Calculated properties

According to r²SCAN with spin-orbit coupling, zinc-blende beryllium polonide (F4̄3m) has a split-off energy of the valence edge in r2SCAN of 2.873 eV, a spin splitting at the valence edge in r2SCAN of 0.000 meV, a spin splitting at the conduction edge in r2SCAN of 0.000 meV, a linear coefficient of the conduction edge's spin splitting in r2SCAN of 0.02 eV Å and a share of Rashba's pattern in the conduction edge's spins in r2SCAN of 0.00 %.

According to r²SCAN with spin-orbit coupling, kesterite-type Cu₂ZnSiTe₄ has a split-off energy of the valence edge in r2SCAN of 0.552 eV, a spin splitting at the valence edge in r2SCAN of 0.000 meV, a linear coefficient of the valence edge's spin splitting in r2SCAN of 0.10 eV Å, a share of Rashba's pattern in the valence edge's spins in r2SCAN of 0.00 % and a share of the valence edge's spins on one axis in r2SCAN of 50 %.

According to r²SCAN with spin-orbit coupling, tetragonal Hg₂SnSiP₄ (I4̄) has a split-off energy of the valence edge in r2SCAN of 0.095 eV, a spin splitting at the valence edge in r2SCAN of 0.000 meV, a linear coefficient of the valence edge's spin splitting in r2SCAN of 0.11 eV Å, a share of Rashba's pattern in the valence edge's spins in r2SCAN of 0.00 % and a share of the valence edge's spins on one axis in r2SCAN of 50 %.